Calculated properties

formula & space group & case & method & density of states within about 0.2 eV of the Fermi energy [states/eV per atom] & spin polarization around the Fermi energy [%] & highest spin magnetic moment among all atomic sites [Bohr magnetons] & total energy per atom referenced to zero strain [meV/atom] & ⟨σ∥⟩ (tension positive) [GPa] \\
\hline
Co2ZrSnH6 & Amm2 & +1.6% biaxial strain in the (001) plane & GGA-PBEsol & 0.490 & -5.40 & 0.308 & 2.932 & 3.570 \\